rhombohedral In6AlSb7 (indium aluminum antimonide) in R3, rhombohedral; HSE06; calculated widest band gap in the vicinity of the Fermi level: 0.615 eV; calculated occupied-unoccupied gap: 0.615 eV
cubic Pt7In intermetallic in Fm-3m, cubic, Ge_In center, substitution level 1/4; OFR2 (remark: doubtful: it includes the strain energy of another functional's geometry); substitutional energy: 0.57 eV
Ta2Mn3Si in P63/mmc, (10-10) surface, 4.2 Å film; PBEsol+DMFT; maximum dynamically screened moment of a d shell in the paramagnetic state: 2.848 μ_B; largest instantaneous d-electron local moment: 3.177 μ_B
tetragonal La2IrRhP2O2 in P-4m2, tetragonal, neutral Va_O center (site 2 of 2), pure-element reservoirs, 32-atom supercell; r2SCAN; formation enthalpy: 5.67 eV
(10-11)-oriented μ-phase Ta7Fe6 surface, 4.2 Å thick; PBEsol; average distance from each atom to its closest neighbor: 2.464 Å; vertical distance between the film's topmost and bottommost nuclei: 3.542 Å; minimum interatomic distance: 2.364 Å
monoclinic Zn6S3SeTe2 in Cm, monoclinic, neutral Va_Zn center (site 6 of 6), pure-element reservoirs, 24-atom supercell; LAK (remark: doubtful: it includes the strain energy of another functional's geometry); formation enthalpy: 2.82 eV
alpha-quartz SiO2 in P3221; LDA; calculated electronic band gap: 5.85 eV [observed: band gap = 9.0 eV (quartz, approximate)]
monoclinic ordered CdTe0.25S0.5Se0.25 in Cm, monoclinic; Stillinger-Weber (force field); shear sound speed (polycrystalline): 2.400 km/s; θD from the mean sound velocity: 262.6 K
orthorhombic AlVO4 (aluminum vanadium oxide) in Cmcm, orthorhombic; HSE06; average volume per atom: 10.8 Å³ per atom
hexagonal V4C2PS in P-6m2, hexagonal, B_C center, substitution level 1/8; PBEsol+DMFT; maximum dynamically screened moment of a d shell in the paramagnetic state: 0.237 μ_B; largest instantaneous d-electron local moment: 1.805 μ_B
orthorhombic PdF4 (palladium fluoride) in Fdd2, orthorhombic, (100) slab, 13.8 Å thick; PBEsol; ionization potential: 8.58 eV
(110)-oriented monoclinic Mg2Si3O8 surface in C2/m, monoclinic, 4.7 Å thick; r2SCAN; ionization potential: 8.08 eV
monoclinic Rb2OsO2F4 in C2/m, monoclinic, neutral Va_Os center, 36-atom supercell; r2SCAN (remark: doubtful: the moment doesn't fit the electron count, so bands are partly filled on this k-mesh); total spin magnetic moment of the cell: 1.157 μ_B; maximum local spin moment: 0.338 μ_B
tetragonal WPd3 intermetallic in I4/mmm, tetragonal, (100) slab, 7.7 Å thick; HSE06; density of states N(E) averaged over approximately EF ± 0.2 eV: 0.413 states/eV per atom
tetragonal Y5ScAl4 intermetallic in P4/mmm, tetragonal, (110) slab, 5.0 Å thick; WC (remark: doubtful); density of states N(E) averaged over approximately EF ± 0.2 eV: 1.070 states/eV per atom
Zr4AlGe7 in C2, neutral Al vacancy, 48-atom cell, from the pure elements; HSE06 (remark: doubtful: it includes the strain energy of another functional's geometry); formation enthalpy: 2.05 eV